[RPBE//rev-vdW-DF2] Co(CO)3(NO)* → Co(CO)2(NO)* + CO* on the Al/Co-terminated CoAl(110) surface with 14.3 preadsorbed Al atoms/nm², 0.91 nm² cell (remark: the surface itself rearranges; only an estimate, as no saddle converged): energy of the transition state relative to the gas-phase reactant = -1.03 eV, energy of the transition state less that on the clean surface, both relative to the gas = 0.06 eV
[PBEsol on rescaled r²SCAN geometries] AlMo3 (No. 223), Ar bound to the Mo vacancy (remark: not checked against measurements): log10 of the vacancies per host atom needed to trap half of the Ar (100 °C) = -89.5, log10 of the vacancies per host atom needed to trap half of the Ar (400 °C) = -50.1, log10 of the vacancies per host atom needed to trap half of the Ar (800 °C) = -31.9
[RPBE//rev-vdW-DF2] CH3Br* on tetragonal MoSi2(110) (Mo/Si termination) (remark: the same calculation in rev-vdW-DF2 missed its lab check): adsorption energy (negative if bound) = -0.20 eV, formation energy (against CH4(g), HBr(g) and H2(g)) = 0.64 eV
[harmonic transition-state theory on RPBE//rev-vdW-DF2] the reaction Mo(N(CH3)2)4* → Mo(CH3NCH2)(N(CH3)2)3* + H* on Mo(321) precovered with 3.0 N(CH3)2 per nm², 1.67 nm² cell (remark: may be too fast, as any rise to the separated fragments isn't counted): log10 of the reaction probability per collision from the gas (300 °C, if the layer doesn't block it) = -40.9
[B3LYP-D4/C-PCM with 12 explicit outer waters] aqueous [Cd(C2H3O2)(OH)(H2O)3], octahedral, singlet, ligand bound by 2 carboxyl O; ligand, in any protonation state: acetate: mean bond length from Cd to the ligand's carboxyl O = 2.424 Å, mean bond length from Cd to hydroxide = 2.186 Å, mean bond length from Cd to water = 2.384 Å, number of hydrogen bonds donated to the outer waters = 7, number of hydrogen bonds accepted from the outer waters = 6
[r²SCAN] niobium nitride (No. 187), Rh hopping between interstitial positions: Bader charge of Rh (in the lowest state) = -0.53 e, magnetic moment of Rh (in the lowest state) = 0 μB, relaxation volume (in the lowest state) = 22.8 Å³, shortest Rh-N distance (in the lowest state) = 1.93 Å, shortest Rh-Nb distance (in the lowest state) = 2.31 Å
[transition-state theory on r²SCAN+rVV10] Au(111) clean surface, reaction WF6 → WF5* + F* (dissociative adsorption), 1.16 nm² cell (remark: this method missed its lab check on barriers): log10 of the rate of crossing the barrier in s⁻¹ (from the gas at 1 Torr, per free site, 100 °C) = -20.3, log10 of the rate of crossing the barrier in s⁻¹ (from the gas at 1 Torr, per free site, 200 °C) = -15.6, log10 of the rate of crossing the barrier in s⁻¹ (from the gas at 1 Torr, per free site, 300 °C) = -12.5, log10 of the rate of crossing the barrier in s⁻¹ (from the gas at 1 Torr, per free site, 400 °C) = -10.3, log10 of the rate constant of crossing the barrier in s⁻¹ (from the adsorbed state, 100 °C) = -14.5, log10 of the rate constant of crossing the barrier in s⁻¹ (from the adsorbed state, 200 °C) = -8.8
[r²SCAN+rVV10] 6-atom Rh cluster on clean h-La2O3(0001), lowest heaped or upright form: shortest Rh-Rh distance within the cluster = 2.41 Å, shortest distance to a surface O atom = 2.02 Å, net Bader charge on the cluster = -0.07 e, net Hirshfeld spin moment on the cluster = 3.9 μB, adhesion energy against the free cluster frozen in this shape (positive if bound) = 7.55 eV